* Mg(0001)/MnTe(0001) junction: r2SCAN+rVV10 d$_{min}$ (film–substrate) 2.79 Å, interfacial dipole -1.06 eV
* Fm-3m Mg2Ge(111) on Fd-3m C(111): r2SCAN+rVV10 d$_{min}$ (film–substrate) 2.06 Å
* Ag(100)/Cu$_2$ZnSnSe$_4$(100) junction: r2SCAN+rVV10 d$_{min}$ (film–substrate) 2.63 Å, interfacial dipole -0.256 eV
* NiSb$_2$(010)/ScAlN$_2$(100) [wurtzite (11-20)] junction: r2SCAN+rVV10 d$_{min}$ (film–substrate) 2.18 Å, interfacial dipole 2.53 eV
* Nb(110)/Bi$_2$GeTe$_4$(0001) junction: r2SCAN+rVV10 d$_{min}$ (film–substrate) 2.73 Å, interfacial dipole 0.168 eV
* NiSi$_2$(110)/cubic ZnS(110) junction: r2SCAN+rVV10 d$_{min}$ (film–substrate) 2.27 Å, interfacial dipole 0.108 eV
* tetragonal MoO$_2$(100)/GaSb(110) junction: r2SCAN+rVV10 d$_{min}$ (film–substrate) 1.89 Å, interfacial dipole 0.297 eV
* Au(100)/ZnSb$_2$O$_6$(100) junction: r2SCAN+rVV10 d$_{min}$ (film–substrate) 2.17 Å, interfacial dipole -1.39 eV
* ScPd$_3$(100)/NaHoS$_2$(10$\bar{1}$4) junction: r2SCAN+rVV10 d$_{min}$ (film–substrate) 2.56 Å, interfacial dipole 0.779 eV
* TiH$_2$(101)/Bi$_2$OS$_2$(001) junction: r2SCAN+rVV10 d$_{min}$ (film–substrate) 2.33 Å, interfacial dipole -0.393 eV
* TaNi$_2$(001)/CuInS$_2$(110) junction: r2SCAN+rVV10 d$_{min}$ (film–substrate) 2.20 Å, interfacial dipole 0.672 eV
* Cu(100)/tetragonal HfO$_2$(001) junction, lattice match 4: r2SCAN+rVV10 d$_{min}$ (film–substrate) 1.99 Å, interfacial dipole 0.202 eV
* I4/mmm SrGa4(101) on Cmcm BaPdS2(010): r2SCAN+rVV10 d$_{min}$ (film–substrate) 2.80 Å, interfacial dipole -0.731 eV
* Ni$_3$P(100)/Cu$_2$HgSiTe$_4$(001) junction: r2SCAN+rVV10 d$_{min}$ (film–substrate) 2.29 Å, interfacial dipole 0.400 eV
* Sb$_2$Te(0001)/InAs(111)A junction: r2SCAN+rVV10 d$_{min}$ (film–substrate) 3.00 Å, interfacial dipole -0.0199 eV
* monoclinic MoO$_2$(010)/Li$_2$S(110) junction, lattice match 2: r2SCAN+rVV10 d$_{min}$ (film–substrate) 1.77 Å, interfacial dipole 0.509 eV
* Fm-3m Al(111) on Fd-3m Lu2Sn2O7(110): r2SCAN+rVV10 d$_{min}$ (film–substrate) 1.76 Å, interfacial dipole -0.770 eV
* P4/mmm FePt(001) on F-43m ZnSe(110): r2SCAN+rVV10 d$_{min}$ (film–substrate) 2.41 Å, interfacial dipole 0.126 eV
* Ta(110)/BaAgP(11$\bar{2}$0) junction, lattice match 2: r2SCAN+rVV10 d$_{min}$ (film–substrate) 2.52 Å, interfacial dipole 2.17 eV
* ZrRh$_3$(110)/InAs(110) junction, lattice match 2: r2SCAN+rVV10 d$_{min}$ (film–substrate) 2.36 Å, interfacial dipole -0.0647 eV
* TiAl(101)/CdAs$_2$(110) junction: r2SCAN+rVV10 d$_{min}$ (film–substrate) 2.44 Å, interfacial dipole 0.788 eV
* Nb(110)/SrBi$_2$Ta$_2$O$_9$(110) junction: r2SCAN+rVV10 d$_{min}$ (film–substrate) 1.98 Å, interfacial dipole 0.138 eV
* Cd(10$\bar{1}$0)/CaTa$_4$O$_{11}$(11$\bar{2}$0) junction, lattice match 3: r2SCAN+rVV10 d$_{min}$ (film–substrate) 2.24 Å
* AuSn$_4$(010)/Ba$_2$ZrO$_4$(001) junction: r2SCAN+rVV10 d$_{min}$ (film–substrate) 2.14 Å, interfacial dipole 2.51 eV
* YSi(010)/c-BN(110) junction: r2SCAN+rVV10 d$_{min}$ (film–substrate) 2.33 Å, interfacial dipole -1.89 eV
* Rb$_2$O(100)/Bi$_4$Si$_3$O$_{12}$(100) junction: r2SCAN+rVV10 d$_{min}$ (film–substrate) 2.72 Å
* Nb$_5$Si$_3$(110)/tetragonal ZrO$_2$(100) junction, lattice match 2: r2SCAN+rVV10 d$_{min}$ (film–substrate) 2.13 Å, interfacial dipole 1.15 eV
* AuSn(10$\bar{1}$1)/Ag$_2$GeS$_3$(100) junction: r2SCAN+rVV10 d$_{min}$ (film–substrate) 2.45 Å, interfacial dipole -0.360 eV
* GaAsO$_4$(0001)/SiC$_2$N$_4$(111) junction: r2SCAN+rVV10 d$_{min}$ (film–substrate) 1.64 Å
* Zr$_2$Ni(110)/PdSb$_2$(111) junction: r2SCAN+rVV10 d$_{min}$ (film–substrate) 2.65 Å, contact potential difference -1.01 eV
* Ag(111)/K$_2$Te(111) junction: r2SCAN+rVV10 d$_{min}$ (film–substrate) 3.10 Å, interfacial dipole 2.54 eV
* TaNi$_2$(110)/WSe$_2$(0001) junction: r2SCAN+rVV10 d$_{min}$ (film–substrate) 2.37 Å, interfacial dipole 0.603 eV